DFT results

S$_2$Se$_4$Sn$_2$Zr, two-dimensional crystal by DFT-LDA (remark: doubtful) -> IP 6.25 eV
orthorhombic CN$_2$Pb (Pnma), two-dimensional crystal, 2-layer by DFT-LDA -> IP 4.60 eV
wurtz-stannite CdGeLi$_2$S$_4$, (110) surface, 10.2 Å thick film by r2SCAN meta-GGA -> IP 6.10 eV
ZrF4, neutral F vacancy in a sheet, 40-atom cell by HSE06 hybrid DFT -> IP 3.61 eV
orthorhombic CSi$_2$Sn (Fmm2), (100) surface, 16.5 Å thick film by HISS -> IP 5.22 eV
Cd2HgS3 (Cmc21), (010) surface, 10.8 Å film by TM -> IP 5.80 eV
Sr2SnS3 (C2/c), (100) surface, 12.6 Å film by HISS -> IP 3.28 eV
CaTi2WO8 (C2/m), (010) surface, 9.6 Å film by DFT-LDA -> IP 7.26 eV
tetragonal BeCd$_3$Te$_4$ (I$\bar{4}$2m), (100) surface, 6.3 Å thick film by HSE06 hybrid DFT -> IP 5.60 eV
FrKI₂ (R-3m), (10-10) face, 9.0 Å film by HSE06 hybrid DFT -> IP 5.73 eV
CaMg2AsSb (P3m1), (11-20) surface, 13.5 Å film by DFT-LDA -> IP 4.51 eV
Cl$_6$CrRbV, (11$\bar{2}$0)-oriented film, thickness ~9 Å, I replacing the outermost Cl atoms by r2SCAN meta-GGA -> IP 5.50 eV
rhombohedral Se$_2$Sn (R$\bar{3}$m), two-dimensional crystal, 2-layer by HSE06+D3 -> IP 6.55 eV
trigonal LiLuTe$_2$ (P$\bar{3}$m1), (11$\bar{2}$0) surface, 6.3 Å thick film by DFT-LDA -> IP 5.30 eV
monoclinic In$_3$S$_6$Sc (P2$_1$/m), (010) surface, 5.7 Å thick film by r2SCAN+D3(BJ)-ATM -> IP 6.55 eV
monoclinic Pb$_4$SSnTe$_4$ (Cm), (010) surface, 4.6 Å thick film by HSE06 hybrid DFT -> IP 4.99 eV
orthorhombic BaLaNO (Pca2$_1$), (100) surface, 11.1 Å thick film by HISS -> IP 2.62 eV
PdTl2Br2Cl4 (I4/mmm), (100) surface, 10.4 Å film by vdW-DF-C09 -> IP 6.86 eV
rhombohedral HITeZr (R3m), two-dimensional crystal, 2-layer by HISS (remark: doubtful) -> IP 3.76 eV
tetragonal Ca$_4$PbTe$_5$ (I4/mmm), (100) surface, 9.0 Å thick film by r2SCAN+rVV10 -> IP 4.71 eV
tetragonal NbO$_4$V (I4$_1$/a), (001) surface, 7.6 Å thick film by r2SCAN+D3(BJ)-ATM -> IP 5.07 eV
trigonal As$_2$CoO$_6$ (P$\bar{3}$1m), (10$\bar{1}$1) surface, 12.1 Å thick film by r2SCAN meta-GGA (remark: not the ground state) -> IP 6.75 eV
Cl$_3$Co, neutral Cl vacancy in a sheet, calculated in a cell of 32 atoms by HSE06 hybrid DFT (remark: doubtful) -> IP 6.70 eV
rhombohedral F$_3$HgNa (R3c), (11$\bar{2}$0) surface, 11.7 Å thick film by r2SCAN meta-GGA -> IP 7.54 eV